DFT results

1. tetragonal Cd$_{3}$Au$_{2}$Zn (P4/mmm): BLYP (remark: doubtful: it relaxed to a cell whose proportions differ from the given one's by over 8%) volume 22.2 Å³ per atom
2. Cs2TiF4Cl2 (C2/m), at 2 GPa: r²SCAN volume 21.2 Å³ per atom
3. rhombohedral Sr$_{3}$VAsO$_{8}$ (R3m): rev-vdW-DF2 volume 14.1 Å³ per atom
4. ZrAgGa2 (P4/mmm): BEEF-vdW volume 18.2 Å³ per atom
5. MgZn4SeTe4 (R3m): GGA-PBEsol volume 27.8 Å³ per atom
6. hexagonal VIrPd (P6$_{3}$/mmc): HSE volume 13.9 Å³ per atom
7. orthorhombic PH$_{2}$F$_{3}$ (Cmcm), at 0.5 GPa: rVV10 volume 10.8 Å³ per atom
8. rhombohedral Hg$_{3}$Zn$_{2}$Se$_{5}$ (R3m): r²SCAN volume 26.7 Å³ per atom
9. hexagonal BaGaGe (P$\bar{6}$m2): PET-OMat-S (machine-learned potential) volume 28.7 Å³ per atom
10. rhombohedral Sr$_{2}$ScBiO$_{6}$ (R$\bar{3}$): optPBE-vdW volume 14.4 Å³ per atom
11. RbKBi2F8 (C2/m): GGA-PBEsol (remark: doubtful: two programs disagree under PBEsol) volume 17.6 Å³ per atom
12. tetragonal Al$_{4}$CN$_{2}$O (I$\bar{4}$2m), at 6 GPa: GGA-PBEsol volume 10.5 Å³ per atom
13. tetragonal Sr$_{2}$ScTaO$_{6}$ (P4/mmm): r²SCAN+D3(BJ)-ATM volume 13.2 Å³ per atom
14. rhombohedral AgZn$_{2}$Ga (R3m): r²SCAN+SOC volume 15.8 Å³ per atom
15. GeSiS2Se2 (C2): PET-OMat-S (machine-learned potential) volume 26.7 Å³ per atom
16. tetragonal Si$_{7}$Ge (I$\bar{4}$2m): r²SCAN volume 20.4 Å³ per atom